At the PET-OMat-S (machine-learned potential) level, rhombohedral GdCuSTe (R-3m) (remark: without LO-TO splitting) shows a highest-frequency Γ mode without LO–TO splitting of 272 cm⁻¹.